Calculated properties

With PBEsol on r²SCAN geometries, we obtain for Ta migration by the interstitial mechanism in ZrSi2 (space group Cmcm) (axes c < a < b) (remark: not checked against measurements) a migration barrier Em (∥ [100]) of 1.83 eV, a migration energy in the (010) plane of 1.89 eV, an upper-bound activation energy for migration in three dimensions of 5.07 eV and a highest saddle-point energy along the Ta diffusion path relative to bulk Ta of 4.79 eV.

With HSE06, we obtain for diffusion of O-site S via O vacancies in theta-aluminum oxide (path: the lowest for long-range travel along one line, charge +2) (remark: not checked against measurements) an E_mig of 2.25 eV.